* fcc Ir Σ11 (113)[1$\bar{1}$0] symmetric tilt grain boundary containing Th solute, X_Ir substitutional at the GB, distance to GB plane 2.3 Å, one X atom per 0.86 nm²: r2SCAN (remark: this method missed its lab check) energy change on moving the solute from a substitutional site in bulk Ir to the segregation site -0.33 eV